First-principles data

At the DFT-PBEsol level, neutral Va_F (site 1 of 2) in Li2CrF6 (space group P4_2/mnm) (relative to the pure elements, supercell of 36 atoms) shows a formation energy of 2.95 eV.
According to SOGGA, neutral Cu_Ni in CoNiCu2 (space group R3m) (relative to the pure elements, supercell of 36 atoms) (remark: doubtful: it includes the strain energy of another functional's geometry) has a formation energy of 0.19 eV.
At the optB88-vdW level, a neutral Pd vacancy in PdCuSn4 (space group Fmmm) (24-atom cell, from the pure elements) (remark: doubtful: it includes the strain energy of another functional's geometry) shows a formation energy of 1.00 eV.
At the DFT-PBEsol level, neutral Va_Ca in CaMgRh2Ge2 (space group C2/m) (relative to the pure elements, supercell of 24 atoms) shows a formation energy of 3.46 eV.
According to MACE-MPA-0 (machine-learned potential), a neutral Rh-on-V antisite (next to 8 V) in V8Rh (space group I4/mmm) (27-atom cell, Rh-rich) has a formation energy of -1.03 eV.
At the PBEsol+D3 level, neutral Va_Sr (6-fold site) in Sr2Zn2Sb2O (space group P6_3/mmc) (relative to the pure elements, supercell of 42 atoms) (remark: doubtful: it includes the strain energy of another functional's geometry) shows a formation energy of 4.58 eV.
At the DFT (r2SCAN) level, a neutral Hf vacancy (next to 4 Ge) in Hf3Ge (space group P1) (32-atom cell, Hf-rich) shows a formation energy of 3.07 eV.
At the DFT (r2SCAN) level, a neutral Si vacancy in Sr2MnSi2O7 (space group P-421m) (48-atom cell, from the pure elements) shows a formation energy of 9.90 eV.
At the PET-MAD-S 1.6 (machine-learned potential) level, neutral Ag_Se (next to 1 Ag and 3 Mo) in Mo6AgSe8 Chevrel phase (relative to the pure elements, supercell of 30 atoms) shows a formation energy of 2.08 eV.
At the DFT-PBEsol level, neutral Va_H (site 3 of 3) in BaH4O3 (space group Pmc2_1) (relative to the pure elements, supercell of 32 atoms) shows a formation energy of 3.13 eV.
According to DFT-PBEsol, neutral Va_Nb (site 3 of 5) in TaNb14Rh (space group P4/mmm) (relative to the pure elements, supercell of 32 atoms) has a formation energy of 3.21 eV.
According to DFT (LDA), neutral N_i in Ti8N3O (space group C2/m) (relative to the pure elements, supercell of 36 atoms) (remark: doubtful: it includes the strain energy of another functional's geometry) has a formation energy of -4.79 eV.